First-principles data

We ran MACE-MPA-0 (machine-learned potential) on monoclinic lead tin mercury sulfide Pb2SnHgS4 (P2/m, monoclinic) (remark: without LO-TO splitting) and found that its highest-frequency Γ mode without LO–TO splitting is 232 cm-1.